First-principles data

Hf4Nb2C3S3 [C2/c]
functional: r2SCAN
electric field gradient (EFG) Vzz at niobium nuclei: 2.82 ×10²¹ V/m²
EFG asymmetry parameter η at the Nb site: 0.24
magnitude of the Nb quadrupole coupling constant: 21.8 MHz
Nb NQR frequency ν_NQR (highest line): 3.62 MHz

Sr2Pd3ZnGa4 [P-4m2]
functional: r2SCAN
electric field gradient (EFG) Vzz at strontium nuclei: 2.21 ×10²¹ V/m²
EFG asymmetry parameter η at the Sr site: 0.13
magnitude of the Sr quadrupole coupling constant: 16.3 MHz
Sr NQR frequency ν_NQR (highest line): 2.71 MHz
electric field gradient (EFG) Vzz at zinc nuclei: 0.93 ×10²¹ V/m²
EFG asymmetry parameter η at the Zn site: 0.00